NiTaTiGe$_{5}$ [No. 123] was studied in TM, where its D(E) averaged from about 0.2 eV below to about 0.2 eV above E$_{F}$ equals 0.578 states/eV per atom.
Within SCAN, CaLiH$_{3}$ [No. 221] is found to have a formation enthalpy of -0.6 eV per atom.
Within DFT (r2SCAN), Al$_{2}$Fe$_{6}$PN [No. 12] is found to have a formation enthalpy of 0.0 eV per atom.
Within DFT (r2SCAN), SnGe2SiSe8 [P-4] is found to have a computed direct band gap of 2.020 eV.